Computed values

* Sc₃Ag₂Zn₇ (R3̄m): r2SCAN plasma frequency 4.64 eV, rms Fermi velocity 4.70 ×10⁵ m/s, resistivity times mean free path 11.6 ×10⁻¹⁶ Ω m², lowest plasma frequency 4.37 eV, highest plasma frequency 4.76 eV, resistivity times mean free path along best axis 10.7 ×10⁻¹⁶ Ω m²
* Ta₄Mo₃ (I4/mmm): r2SCAN plasma frequency 6.93 eV, rms Fermi velocity 5.95 ×10⁵ m/s, resistivity times mean free path 6.98 ×10⁻¹⁶ Ω m², lowest plasma frequency 5.98 eV, highest plasma frequency 7.36 eV, resistivity times mean free path along best axis 6.11 ×10⁻¹⁶ Ω m²
* Sc4CuC2Sb (P-6m2): r2SCAN plasma frequency 4.03 eV, rms Fermi velocity 5.59 ×10⁵ m/s, resistivity times mean free path 19.6 ×10⁻¹⁶ Ω m², lowest plasma frequency 1.05 eV, highest plasma frequency 4.88 eV, resistivity times mean free path along best axis 13.6 ×10⁻¹⁶ Ω m²
* NiZn₈ (I4/mmm): r2SCAN plasma frequency 7.82 eV, rms Fermi velocity 12.1 ×10⁵ m/s, resistivity times mean free path 10.3 ×10⁻¹⁶ Ω m², lowest plasma frequency 7.47 eV, highest plasma frequency 8.47 eV, resistivity times mean free path along best axis 9.20 ×10⁻¹⁶ Ω m²
* YZn4Ga3 (P4/mmm): r2SCAN plasma frequency 5.73 eV, rms Fermi velocity 10.2 ×10⁵ m/s, resistivity times mean free path 16.0 ×10⁻¹⁶ Ω m², lowest plasma frequency 4.50 eV, highest plasma frequency 6.25 eV, resistivity times mean free path along best axis 13.7 ×10⁻¹⁶ Ω m²
* Rh₃Ir₂Pt₃ (Immm): r2SCAN plasma frequency 7.17 eV, rms Fermi velocity 4.76 ×10⁵ m/s, resistivity times mean free path 4.98 ×10⁻¹⁶ Ω m², lowest plasma frequency 6.65 eV, highest plasma frequency 7.42 eV, resistivity times mean free path along best axis 4.62 ×10⁻¹⁶ Ω m²
* Sc₆Ru₅Pt (Immm): r2SCAN plasma frequency 6.17 eV, rms Fermi velocity 6.84 ×10⁵ m/s, resistivity times mean free path 9.28 ×10⁻¹⁶ Ω m², lowest plasma frequency 5.74 eV, highest plasma frequency 6.65 eV, resistivity times mean free path along best axis 8.08 ×10⁻¹⁶ Ω m²
* LaAu₅Ge₂ (Immm): r2SCAN plasma frequency 4.57 eV, rms Fermi velocity 6.94 ×10⁵ m/s, resistivity times mean free path 17.2 ×10⁻¹⁶ Ω m², lowest plasma frequency 4.35 eV, highest plasma frequency 4.94 eV, resistivity times mean free path along best axis 14.8 ×10⁻¹⁶ Ω m²
* YbP₅ (P2₁): r2SCAN plasma frequency 0.42 eV, rms Fermi velocity 0.70 ×10⁵ m/s, resistivity times mean free path 242 ×10⁻¹⁶ Ω m², lowest plasma frequency 0.33 eV, highest plasma frequency 0.55 eV, resistivity times mean free path along best axis 160 ×10⁻¹⁶ Ω m²
* La₂CuGeN (P2₁/m): r2SCAN plasma frequency 2.00 eV, rms Fermi velocity 3.05 ×10⁵ m/s, resistivity times mean free path 40.5 ×10⁻¹⁶ Ω m², lowest plasma frequency 1.23 eV, highest plasma frequency 2.85 eV, resistivity times mean free path along best axis 21.9 ×10⁻¹⁶ Ω m²
* ZrNi₄P₂ (P4₂/mnm): r2SCAN plasma frequency 3.34 eV, rms Fermi velocity 2.45 ×10⁵ m/s, resistivity times mean free path 12.0 ×10⁻¹⁶ Ω m², lowest plasma frequency 3.26 eV, highest plasma frequency 3.49 eV, resistivity times mean free path along best axis 10.8 ×10⁻¹⁶ Ω m²
* La2Pd4Ga3Al (P-4m2): r2SCAN plasma frequency 4.32 eV, rms Fermi velocity 4.47 ×10⁵ m/s, resistivity times mean free path 12.8 ×10⁻¹⁶ Ω m², lowest plasma frequency 2.92 eV, highest plasma frequency 4.87 eV, resistivity times mean free path along best axis 9.89 ×10⁻¹⁶ Ω m²
* Pd9InAl2 (P4/mmm): r2SCAN plasma frequency 5.00 eV, rms Fermi velocity 4.47 ×10⁵ m/s, resistivity times mean free path 10.6 ×10⁻¹⁶ Ω m², lowest plasma frequency 4.81 eV, highest plasma frequency 5.09 eV, resistivity times mean free path along best axis 10.2 ×10⁻¹⁶ Ω m²
* Mg₂Ag₅Au₅ (C2/m): r2SCAN plasma frequency 6.86 eV, rms Fermi velocity 10.9 ×10⁵ m/s, resistivity times mean free path 11.9 ×10⁻¹⁶ Ω m², lowest plasma frequency 6.48 eV, highest plasma frequency 7.08 eV, resistivity times mean free path along best axis 11.3 ×10⁻¹⁶ Ω m²
* Rh2ZrGa (I4/mmm): r2SCAN plasma frequency 4.79 eV, rms Fermi velocity 7.26 ×10⁵ m/s, resistivity times mean free path 15.7 ×10⁻¹⁶ Ω m², lowest plasma frequency 1.76 eV, highest plasma frequency 7.90 eV, resistivity times mean free path along best axis 5.88 ×10⁻¹⁶ Ω m²
* Ni4AuAl5 (P4/mmm): r2SCAN plasma frequency 6.58 eV, rms Fermi velocity 7.97 ×10⁵ m/s, resistivity times mean free path 9.31 ×10⁻¹⁶ Ω m², lowest plasma frequency 5.79 eV, highest plasma frequency 6.94 eV, resistivity times mean free path along best axis 8.44 ×10⁻¹⁶ Ω m²
* EuNi₂Ge₂ (I4/mmm): r2SCAN plasma frequency 3.94 eV, rms Fermi velocity 3.45 ×10⁵ m/s, resistivity times mean free path 11.7 ×10⁻¹⁶ Ω m², lowest plasma frequency 3.45 eV, highest plasma frequency 4.16 eV, resistivity times mean free path along best axis 10.5 ×10⁻¹⁶ Ω m²
* Hf8C4N (R-3m): r2SCAN plasma frequency 2.63 eV, rms Fermi velocity 3.41 ×10⁵ m/s, resistivity times mean free path 26.9 ×10⁻¹⁶ Ω m², lowest plasma frequency 2.34 eV, highest plasma frequency 2.76 eV, resistivity times mean free path along best axis 24.7 ×10⁻¹⁶ Ω m²
* Ca3AuIn3Si2 (P-62m): r2SCAN plasma frequency 2.65 eV, rms Fermi velocity 6.45 ×10⁵ m/s, resistivity times mean free path 46.0 ×10⁻¹⁶ Ω m², lowest plasma frequency 2.57 eV, highest plasma frequency 2.69 eV, resistivity times mean free path along best axis 45.0 ×10⁻¹⁶ Ω m²
* Mn₂RuIr₆ (P1̄): r2SCAN plasma frequency 2.58 eV, rms Fermi velocity 1.96 ×10⁵ m/s, resistivity times mean free path 16.1 ×10⁻¹⁶ Ω m², lowest plasma frequency 2.38 eV, highest plasma frequency 2.81 eV, resistivity times mean free path along best axis 13.9 ×10⁻¹⁶ Ω m²
* Hf3PdAl3Si2 (P-62m): r2SCAN plasma frequency 3.08 eV, rms Fermi velocity 3.14 ×10⁵ m/s, resistivity times mean free path 19.1 ×10⁻¹⁶ Ω m², lowest plasma frequency 2.63 eV, highest plasma frequency 3.28 eV, resistivity times mean free path along best axis 18.6 ×10⁻¹⁶ Ω m²
* Sc₂ZrIr₃ (Cmmm): r2SCAN plasma frequency 5.19 eV, rms Fermi velocity 7.24 ×10⁵ m/s, resistivity times mean free path 14.0 ×10⁻¹⁶ Ω m², lowest plasma frequency 3.48 eV, highest plasma frequency 7.42 eV, resistivity times mean free path along best axis 6.85 ×10⁻¹⁶ Ω m²
* HfMn₂ (R3̄m): r2SCAN plasma frequency 3.40 eV, rms Fermi velocity 3.31 ×10⁵ m/s, resistivity times mean free path 15.4 ×10⁻¹⁶ Ω m², lowest plasma frequency 3.21 eV, highest plasma frequency 3.75 eV, resistivity times mean free path along best axis 12.8 ×10⁻¹⁶ Ω m²
* Ir₃Ge₄ (C2/m): r2SCAN plasma frequency 4.28 eV, rms Fermi velocity 5.28 ×10⁵ m/s, resistivity times mean free path 15.5 ×10⁻¹⁶ Ω m², lowest plasma frequency 2.88 eV, highest plasma frequency 5.85 eV, resistivity times mean free path along best axis 9.35 ×10⁻¹⁶ Ω m²
* Rb₂Al₂Sb₃ (C2/m): r2SCAN+rVV10 plasma frequency 1.81 eV, rms Fermi velocity 4.58 ×10⁵ m/s, resistivity times mean free path 73.1 ×10⁻¹⁶ Ω m², lowest plasma frequency 0.23 eV, highest plasma frequency 3.06 eV, resistivity times mean free path along best axis 26.0 ×10⁻¹⁶ Ω m²
* Ba2Pd6ZnBi (C2/m): r2SCAN plasma frequency 2.31 eV, rms Fermi velocity 3.24 ×10⁵ m/s, resistivity times mean free path 33.8 ×10⁻¹⁶ Ω m², lowest plasma frequency 1.70 eV, highest plasma frequency 2.71 eV, resistivity times mean free path along best axis 27.0 ×10⁻¹⁶ Ω m²
* Ra2Au (Pnnm): r2SCAN plasma frequency 2.56 eV, rms Fermi velocity 4.17 ×10⁵ m/s, resistivity times mean free path 33.8 ×10⁻¹⁶ Ω m², lowest plasma frequency 2.02 eV, highest plasma frequency 2.89 eV, resistivity times mean free path along best axis 29.3 ×10⁻¹⁶ Ω m²
* WPt (Pmma): r2SCAN plasma frequency 5.14 eV, rms Fermi velocity 5.11 ×10⁵ m/s, resistivity times mean free path 10.6 ×10⁻¹⁶ Ω m², lowest plasma frequency 3.13 eV, highest plasma frequency 6.56 eV, resistivity times mean free path along best axis 7.58 ×10⁻¹⁶ Ω m²
* La2ScZrSb4 (P2/m): r2SCAN+rVV10 plasma frequency 3.27 eV, rms Fermi velocity 6.32 ×10⁵ m/s, resistivity times mean free path 29.4 ×10⁻¹⁶ Ω m², lowest plasma frequency 3.16 eV, highest plasma frequency 3.35 eV, resistivity times mean free path along best axis 28.6 ×10⁻¹⁶ Ω m²
* NiPt4Zn5 (P4/mmm): r2SCAN plasma frequency 6.77 eV, rms Fermi velocity 10.1 ×10⁵ m/s, resistivity times mean free path 11.6 ×10⁻¹⁶ Ω m², lowest plasma frequency 6.53 eV, highest plasma frequency 7.21 eV, resistivity times mean free path along best axis 10.7 ×10⁻¹⁶ Ω m²
* Fe₄Pd₅Cu (P4/mmm): r2SCAN plasma frequency 6.38 eV, rms Fermi velocity 5.76 ×10⁵ m/s, resistivity times mean free path 8.66 ×10⁻¹⁶ Ω m², lowest plasma frequency 6.12 eV, highest plasma frequency 6.50 eV, resistivity times mean free path along best axis 7.44 ×10⁻¹⁶ Ω m²
* TaAl₅ (P6₃22): r2SCAN plasma frequency 3.84 eV, rms Fermi velocity 4.08 ×10⁵ m/s, resistivity times mean free path 15.5 ×10⁻¹⁶ Ω m², lowest plasma frequency 3.54 eV, highest plasma frequency 4.38 eV, resistivity times mean free path along best axis 11.9 ×10⁻¹⁶ Ω m²